First-principles data

| Compound | Symmetry | Method | Nearest-neighbour Ta–O distance [Å] | Nearest-neighbour Sr–O distance [Å] |
|---|---|---|---|---|
| Sr2Ta2O7 | Fd-3m | DFT-r2SCAN | 1.99 | 2.30 |